{"formula": "CdMgSSe", "sg": "R3m", "case": "biaxial ε∥ = -0.75%, (0001) plane", "xc": "MS-PBEl", "atomic volume [Å^3/atom]": 26.1}
{"formula": "BaAlGaO₄", "sg": "P1", "xc": "HSE06 hybrid DFT", "me* [mₑ]": 0.41}
{"formula": "Na₂AlInH₈", "sg": "Amm2", "xc": "r2SCAN meta-GGA", "me* [mₑ]": 0.68}
{"formula": "BeCdHgS₃", "sg": "Cm", "xc": "PET-OMAD-S+D3(BJ) (machine-learned potential)", "lowest zone-center optical phonon frequency (negative if imaginary) [cm⁻¹]": 35.39, "directionally averaged lattice thermal conductivity κL at 300 K [W m⁻¹ K⁻¹]": 2.824, "isotropic average of the lattice thermal conductivity tensor at 300 K in the absence of isotopic disorder [W m⁻¹ K⁻¹]": 2.847}